Calculated properties

α-cristobalite SiO2(101) with 4.9 F per nm², Zr atom (in C9H17N2Zr; bonded to 2 N and 5 C, and to F of the surface) of reacted ZrCp(NMe2)3 (split into C9H17FN2Zr (with F from the slab, with no bond to the surface) and C2H6N (on Si)), coverage 0.61 per nm² / r2SCAN+rVV10 (remark: other products may be lower) / shortest bond length Zr-N 2.03 Å / longest bond length Zr-N 2.06 Å / shortest bond length Zr-C 2.51 Å / longest bond length Zr-C 2.57 Å / bond length Zr-F (to the surface) 1.98 Å / height above the adsorbate-free surface's top heavy atom 2.5 Å
ZrO2(-111) (monoclinic, clean surface), Zr atom (bonded to 3 N, H and 5 C, and to O of the surface) of intact adsorbed ZrCp(NMe2)3, surface coverage 0.75 nm⁻² / r2SCAN+rVV10 / shortest bond length Zr-N 2.22 Å / longest bond length Zr-N 2.34 Å / bond length Zr-H 2.30 Å / shortest bond length Zr-C 2.60 Å / longest bond length Zr-C 2.64 Å / bond length Zr-O (to the surface) 2.13 Å